Computed values

crystal & system & method & result \\
\hline
α-Al2O3 & Ba substituting for Al & DD-RSH-CAM & nearest-neighbour distance dNN of Ba (neighbour: O), charge 0 2.19 Å; barium displacement from the lattice site in the 0 charge state 0.59 Å; nearest-neighbour distance dNN of Ba (neighbour: O), charge -1 2.21 Å; barium displacement from the lattice site in the -1 charge state 0.59 Å \\
rutile (TiO2) & Ba substituting for Ti & r2SCAN & nearest-neighbour distance dNN of Ba (neighbour: O), charge 0 2.35 Å; barium displacement from the lattice site in the 0 charge state 0.64 Å; nearest-neighbour distance dNN of Ba (neighbour: O), charge -2 2.33 Å; barium displacement from the lattice site in the -2 charge state 0.38 Å \\